Simulation summary

formula & space group & system & functional & substitution energy E$_{sub}$ [eV] \\
\hline
orthorhombic VCu$_2$RbS$_4$ & Ama2, orthorhombic & tellurium on the sulfur site (next to 2 Cu and 1 V), 1 of 16 replaced & r²SCAN+D3(BJ) & 1.16 \\